Crystal; Space group; Case; Functional; Remark; Result
Y2Cu2In; P4/mbm; r2SCAN structure; LAK; -; "ρ₀λ product along a (constant mean free path approximation) 17.8 ×10⁻¹⁶ Ω m²; c-axis ρ₀λ figure of merit in the constant-mean-free-path approximation 8.79 ×10⁻¹⁶ Ω m²; ρλ product (constant mean free path, from the direction-averaged conductivity) 13.3 ×10⁻¹⁶ Ω m²"
Mg solute at the Ir Σ5(210)[001] STGB (fcc); -; substitutional (Ir replaced), solute loading 1.21 atoms per nm²; PBEsol + SOC + Landauer transport; "the same calculation in r2SCAN missed its lab check on pure metals' clean boundaries; may not be converged"; "excess specific resistance relative to the clean boundary 0.071 fΩ m²; area-normalized resistance 0.567 fΩ m²; mean electron reflection probability 52.6 %; areal Landauer conductance 0.9267 ×10¹⁵ S/m²"
Σ27 (552)[1-10] symmetric tilt grain boundary in bcc Nb; -; -; RPBE; not checked against measurements; work of separation, W_sep 3.12 J/m^2
gaseous AlF(OH)2; -; name: fluorodihydroxoaluminium; binary-encounter-Bethe (BEB) theory on Hartree-Fock orbitals with an ωB97M-V threshold; not checked against measurements; "total electron impact ionisation cross-section at 15 eV 0.219 Å²; total electron impact ionisation cross-section at 20 eV 1.26 Å²; total electron impact ionisation cross-section at 30 eV 3.40 Å²; total electron impact ionisation cross-section at 50 eV 5.52 Å²; total electron impact ionisation cross-section at 70 eV 6.32 Å²; total electron impact ionisation cross-section at 100 eV 6.58 Å²"
zircon-type HfSiO4; -; vacant Si site, charge -2, spin 1, about C2 symmetry, nucleus: Hf with 8 O at 1.98 to 2.42 Å, 2.13 Å from the atom with the most spin, mean of 2 alike; PBEsol on HSE06 geometries; this charge is never the stable one; Voronoi spin population of the atom -0.006 electrons
Mn on the Al site at the Σ3 (112)[1-10] symmetric tilt grain boundary of CsCl-type RuAl; -; solute coverage 1.15 atoms/nm²; r2SCAN + Landauer transport; "this method missed its lab check on pure metals' clean boundaries; what a magnetic solute adds depends strongly on the functional; the functionals differ on the solute's moment; may not be converged"; "excess specific resistance relative to the clean boundary 0.11 fΩ m²; area-normalized resistance 0.765 fΩ m²; mean electron reflection probability 51.0 %; areal Landauer conductance 0.6671 ×10¹⁵ S/m²"
(2×1) Ge(100) with Cl on every dimer atom, one each; -; etch step (*Ge)2(*GeCl)GeCl + Cl(g) → (*Ge)2GeCl2 + *GeCl• (Cl• breaking the Ge-Ge dimer bond), lateral cell area of 1.28 nm²; rev-vdW-DF2//r2SCAN+rVV10; "not checked against measurements; without the halogen atom's spin-orbit coupling"; reaction energy referenced to the separated reactants -1.74 eV
rutile TiO2; -; Cu at the Ti position, charge -1, spin 1, about D2h symmetry, nucleus: O with 2 Ti at 1.91 to 1.92 Å and 1 Cu at 1.99 Å, 1.99 Å from the atom with the most spin, mean of 2 alike; PBEsol on HSE06 geometries; -; "¹⁷O isotropic hyperfine coupling constant -27.3 MHz; electron–nuclear dipolar coupling constant T for ¹⁷O (A∥ = A_iso + 2T) -9.23 MHz; ¹⁷O NQCC -4.11 MHz; Voronoi spin population of the atom 0.119 electrons"
single gas-phase pair of neutral In and Hg atoms; -; lowest electronic state identified; scalar-relativistic r2SCAN; -; "energy of the highest occupied orbital at an internuclear distance of 2.6 Å -3.41 eV; energy of the highest occupied orbital at an internuclear distance of 2.8 Å -3.31 eV"
cuprite Cu2O; -; N interstitial; r²SCAN; this charge state isn't settled; "Q_Bader(N), q = +1 -0.95 e; Q_Bader(N), q = 0 -1.07 e; Q_Bader(N), q = -1 -1.12 e; Q_Bader(N), q = -2 -1.20 e"
amorphous multicomponent oxide with In, Ga and Zn cations in a mole ratio of 4:2:3; -; "O atom (bonded to 1 In and 2 Ga; 2.84 Å from the defect) at an O vacancy holding one H (charge +1; as H on metal; the missing O was bonded to 2 In and 2 Zn; nearest metals In at 2.0 Å, Zn at 2.2 Å, In at 2.3 Å, Zn at 2.6 Å and In at 3.4 Å)"; r²SCAN; "not checked against measurements; a learned potential made the glass; without the cell's charged background, about 0.2 eV higher per unit of positive charge; with the core hole its sign may differ"; "O 1s BE shift (initial state only) vs. mean O BE of the defect-free film 0.43 eV; initial-state O 1s core-level shift (CLS) from the same atom's binding energy in the pristine structure 0.06 eV"
decomposition of surface-bound AlH2F to surface-bound AlH2 and fluorine adatom on Ru(0001); -; -; RPBE//rev-vdW-DF2; this method puts whole depositions too far uphill; reaction energy E_rxn, non-interacting separate adsorbates 1.97 eV
CH on Se's site in free-standing monolayer 2H-WSe2; -; -; r2SCAN+rVV10; -; most stable charge state for EF at midgap -1 e
hydrogenated amorphous silicon carbonitride (SiCN:H) with 39% H (modelled as Si36N22C28H54); -; one CH4 molecule, at one cell's bottleneck, centred 1.97 Å from the nearest atom of the undisturbed glass, closest contact H to H 1.91 Å, at the transition state; r2SCAN+rVV10; "the glass is a bond-switching model; one of the path's saddles is unconfirmed, so the barrier may be too low"; "ω_harm of the guest (13th highest mode, fixed host) 250 cm^-1; ω_harm of the guest (14th highest mode, fixed host) 220 cm^-1"
L10 PdZn; -; -; RPBE; not checked against measurements; "spin-summed Fermi surface area 26.7 Å⁻²; ⟨vF⟩ 11.4 ×10⁵ m/s; g(EF), electronic density of states per atom at the Fermi level 0.223 states/(eV atom)"
amorphous multicomponent oxide with In, Ga and Zn cations in a mole ratio of 3:1:1; -; "Ga atom (neighbours O at 1.82, 1.83, 1.86 and 1.94 Å; nearest metal In at 2.91 Å; 2.67 Å from the defect) at interstitial H (charge +1; as a hydroxyl; nearest metals Zn at 2.4 Å, In at 2.6 Å, Ga at 2.7 Å, In at 3.1 Å and In at 3.1 Å)"; LAK on r2SCAN geometries; "such values missed their lab check; a learned potential made the glass"; "⁷¹Ga QCC (C_Q) -21.3 MHz; electric field gradient asymmetry parameter 0.82"
[Au(C2O4)(OH)]2- (solvent: water); -; "linear, singlet, ligand bound by 1 carboxyl O; ligand, in any protonation state: oxalate"; B3LYP-D4/C-PCM with no outer waters; -; highest harmonic frequency 3784 cm^-1
bare cobalt(0001); -; "reaction C2H3O2* → CH3* + CO2 at a full inhibitor layer of acetic acid (bound by AcOH → C2H3O2* + ½ H2; 6.8 per nm²), lateral cell area: 1.47 nm²"; transition-state theory on rev-vdW-DF2//r2SCAN+rVV10; "r2SCAN+rVV10 missed its lab check on layers' densities and losses; other bonds change too; with estimated vibrations"; "Arrhenius activation energy of the forward reaction at 250 °C 2.15 eV; log10 of the forward reaction rate constant in s⁻¹, T = 250 °C -7.4; log10 of the back-reaction rate constant in s⁻¹ at 250 °C 5.7"
gas-phase dissociative ionization e⁻ + LaMeCl2 → LaMeCl⁺ + Cl + 2 e⁻; -; -; r2SCAN-D4//ωB97X-D3(BJ); not checked against measurements; thermochemical threshold at 0 K 10.85 eV
TS of the protolysis TaF5(g) + CH3CH(CH3)OH(g) → Ta(CH3CH(CH3)O)F4(g) + HF(g); -; reaction path with 2S+1 = 1; ωB97X-D3(BJ); -; "d(Ta–F) of the breaking bond 2.24 Å; Mayer bond order of the breaking Ta–F bond 0.38; d(H–O) of the breaking bond 1.38 Å; Mayer bond order of the breaking H–O bond 0.27; incipient Ta–O bond distance 1.99 Å; Mayer bond order of the forming Ta-O bond 0.83"
bare (0001) surface of α-Al2O3; -; "C atom (in CH3; bonded to 3 H, and to Al of the surface) of reacted ZnMe2 (split into CH3Zn (on O) and CH3 (on Al)), at a coverage of 0.73/nm²"; r2SCAN ΔSCF on r2SCAN+rVV10 geometries; "not checked against measurements; other products may be lower"; "core-level C 1s binding-energy shift (relative to C bonded to 3 H and Zn in gaseous ZnMe2) -2.10 eV; initial-state part of the C 1s shift (relative to C bonded to 3 H and Zn in gaseous ZnMe2) -1.35 eV; final-state (screening) part of the C 1s shift (relative to C bonded to 3 H and Zn in gaseous ZnMe2) -0.75 eV"
interstitial H in amorphous Ga2O3; -; mean over O sites bonded to 2 Ga; r²SCAN; "a learned potential made the glass; not checked against measurements"; ΔE_site relative to the average oxygen site (charge +1) -0.54 eV
the aqueous cleavage of the Si-Si bond of Si(SiH3)(PH2)(OH)-SiH3 (a cluster model of silicon with phosphorus) by HF2⁻; -; 3 further explicit waters, etchant at 1 mol/L, an alternative to the lowest path found, associative path; ωB97M-V/C-PCM//B3LYP-D4; this method missed its lab check; activation free energy at 25 °C (largest rise from the reactants or any earlier minimum) 72.1 kJ/mol
zincblende Si0.5Ge0.5; F-43m; B interstitial, an ordered alloy, charge 0, spin 1/2, about Cs symmetry, nucleus: Si with 1 B at 1.95 Å and 3 Ge at 2.38 to 2.45 Å, 3.31 Å from the atom with the most spin; r2SCAN on HSE06 geometries; "this charge is never the stable one; the isotropic part lacks core polarization"; "A_iso(²⁹Si) -74.7 MHz; A_dip(²⁹Si) (A∥ = A_iso + 2A_dip) -2.02 MHz"